{"formula": "MgLaScCd", "sg": "F-43m", "xc": "rSCAN", "mean density of states in a window of roughly ±0.2 eV centred on EF [states/eV per atom]": 1.130, "Fermi velocity averaged over the Fermi surface [10⁵ m/s]": 2.634}
{"formula": "Sc2In2S", "sg": "R-3m", "case": "-1.5% uniaxial strain along [11-20]", "xc": "r2SCAN+SOC", "mean density of states in a window of roughly ±0.2 eV centred on EF [states/eV per atom]": 0.611, "strain-induced change in total energy [meV/atom]": 1.318, "uniaxial stress (tension positive) [GPa]": -1.227}
{"formula": "Ir2Ni", "sg": "P-3m1", "case": "+2% uniaxial strain along [11-20]", "xc": "r2SCAN+SOC", "mean density of states in a window of roughly ±0.2 eV centred on EF [states/eV per atom]": 1.121, "maximum local spin moment [μ_B]": 0.507, "maximum absolute local orbital moment [μ_B]": 0.017}
{"formula": "WFe3Si2", "sg": "P4/mmm", "case": "+1.5% [100] uniaxial strain", "xc": "DFT-r2SCAN", "mean density of states in a window of roughly ±0.2 eV centred on EF [states/eV per atom]": 0.405, "uniaxial stress (tension positive) [GPa]": 6.482}